Calculated properties

At the PBE0 level, Hg1 Pb1 Se1 Te1 in Pmm2 (remark: doubtful: the step to a band edge, which was taken from another method's bands, may not hold here) shows a computed smallest direct gap of 2.123 eV.
At the DFT (PBE) level, the zinc nickel oxide Zn2NiO3 in P-3m1 ((0001) plane strained biaxially by -2%) shows a lattice constant a of 2.979 Å, a lattice constant c of 7.545 Å, a density of 6.801 g/cm³, a mean distance to the nearest neighbour of 2.125 Å, a shortest distance from Zn to its first shell of neighbours of 2.139 Å and a longest distance from Zn to its first shell of neighbours of 2.142 Å.
At the PET-OMat-S (machine-learned potential) level, Ga6 N8 Si1 Zn1 in P-42m (+1.2% shear deformation between [110] and [001]) shows an energy relative to the unstrained cell of 0.751 meV/atom and a shear stress of 1.726 GPa.
At the PET-OMAD-S (machine-learned potential) level, C4 Ge4 Hf3 Si5 in Pm (remark: without LO-TO splitting) shows a highest zone-center phonon frequency of 899 cm-1.
At the DFT (PBEsol) level, ordered AlP0.5As0.5 in R3m shows a density of 3.064 g/cm³ and a mean distance to the nearest neighbour of 2.393 Å.
According to DFT (PBEsol), L11 PtAg has a volume of 16 Å³/atom.
According to PBE0@PBE, a freestanding sheet of Bi1 Sb1 Te3 (+1% in-plane biaxial strain) has a computed band gap of 1.7 eV.
At the DFT (PBE) level, Al2 As4 B1 Ga1 in Pm shows a volume of 21 Å³/atom.
According to DFT (PBEsol), O6 Si2 Ti1 in C2 has a hole mass (harmonic mean over directions) of 2.709 m_e.
At the GFN1-xTB (tight binding) level, Ge2 Si1 in Cmcm shows a volume of 24 Å³/atom.
According to PBE+D3(BJ), SiO2 in Pna21 (+2.4% uniaxial strain along [001]) has a mean electron effective mass of 0.54 m_e. Experiment gives SiO2 (amorphous) an electron mass of 0.5 m_e (film, tunnelling effective mass, thermally grown thin oxide, Fowler-Nordheim tunnelling).
According to DFT (PBE), the titanium tungsten aluminum carbide Ti3W3Al2C4 in P-3m1 ((10-10) plane strained biaxially by -0.75%) has a density of states within about 0.4 eV of the Fermi level of 0.351 states/eV per atom, an energy relative to the unstrained cell of 1.830 meV/atom and a mean in-plane stress, positive in tension of -3.248 GPa.
At the DFT (PBEsol) level, the zirconium silicide ZrSi in Cmcm shows a density of states within about 0.4 eV of the Fermi level of 0.445 states/eV per atom.
According to PW91, fluorite-type CoSi2 in Fm-3m (+2.4% biaxial strain in the (001) plane) (remark: doubtful) has a mean in-plane stress, positive in tension of 4.737 GPa.
According to DFT (PBEsol), ordered W0.5Mo0.5 in Cmmm ((001) plane strained biaxially by -4.5%) has a density of states within about 0.2 eV of the Fermi level of 0.550 states/eV per atom, a mean Fermi velocity of 8.008 10⁵ m/s, an energy relative to the unstrained cell of 119.4 meV/atom and a mean in-plane stress, positive in tension of -29.12 GPa.
According to rigid-ion Morse (force field), the calcium titanium tin oxide Ca2TiSnO6 in P4/mmm has an elastic constant C44 of 96.83 GPa, a Poisson's ratio (Hill average) of 0.251, a longitudinal speed of sound in a polycrystal of 8.004 km/s, a transverse speed of sound in a polycrystal of 4.612 km/s and an elastic Debye temperature of 662.5 K.